First-principles data

[r2SCAN] Hf9N8Te8 (R-3m), (01-12) surface: workfunction = 5.03 eV
[r2SCAN] monoclinic NbTaTi2C4(10-1) slab (P2/c): workfunction = 3.76 eV
[r2SCAN+rVV10] rhombohedral Nb2SnPbS4(0001) slab (R-3m): workfunction = 2.60 eV
[r2SCAN+rVV10] hexagonal Bi3PtSr5(0001) slab (P63/mcm): workfunction = 3.16 eV
[r2SCAN] Hf2VSi2 (P4/mbm), (100) surface: workfunction = 3.93 eV
[r2SCAN+rVV10] monoclinic ZnMgCuTe3(001) slab (C2/m): workfunction = 5.24 eV
[r2SCAN] hexagonal AgCu3Th2(10-11) slab (P6/mmm): workfunction = 3.38 eV
[r2SCAN] tetragonal Pd4Ni(110) slab (I4/m): workfunction = 4.64 eV
[r2SCAN] orthorhombic Sc4LaO6(130) slab (Cmcm): workfunction = 2.44 eV
[r2SCAN] monoclinic Ag3As2O7(11-1) slab (P21/c): workfunction = 6.50 eV
[r2SCAN] rhombohedral Zr8O3N6(0001) slab (R-3m): workfunction = 4.42 eV
[r2SCAN] trigonal Al3OsCo2(10-13) slab (P-3m1): workfunction = 4.76 eV